Hf5Ta2C7 (hafnium tantalum carbide) [No. 2] was studied in HSE06, where its DOS near EF (about ±0.4 eV) equals 0.158 states/eV per atom. the intermetallic BaAuSn (11-20) surface [No. 187] (9.8-Å-thick slab) was studied in WC, where its work function equals 3.10 eV. The (11-20) surface of InAl3N4 (indium aluminum nitride) [No. 160] (8.0-Å-thick slab) was studied in PBEsol, where its electron affinity χ equals 4.00 eV. Within mBEEF, Cd2GeAs4 [Pnma] is found to have a calculated largest gap near EF of 0.387 eV and a calculated energy gap between occupied and unoccupied states of 0.387 eV. Within PBEsol, a neutral Sn-on-Bi antisite defect in intermetallic InSnBi [No. 156] (vs. pure elements, 27 atoms/cell) is found to have an E_f of -0.09 eV. P on the S site in TiNb3S6 (titanium niobium sulfide) [No. 182] (1 of 24 replaced) was studied in PBEsol+DMFT, where its largest long-lived d-shell local moment in the paramagnetic state equals 1.030 μB and its maximum equal-time d-shell moment equals 1.676 μB. A neutral native N interstitial in ScHf3N2 (scandium hafnium nitride) [No. 164] (simulation box of 36 atoms) was studied in HSE06, where its DOS near EF (about ±0.4 eV) equals 0.440 states/eV per atom. Within PBEsol, the (10-10) surface of Hf2As (hafnium arsenide) [No. 189] (12.5-Å-thick slab) is found to have a DOS near EF (about ±0.2 eV) of 0.693 states/eV per atom.